Formula & Space group & Functional & Remark & Magnetization M [Bohr magnetons per atom] \\
\hline
tetragonal NiTa$_{2}$O$_{6}$ & P4$_{2}$/mnm & BEEF-vdW & in its own antiferromagnetic order & 0.00 \\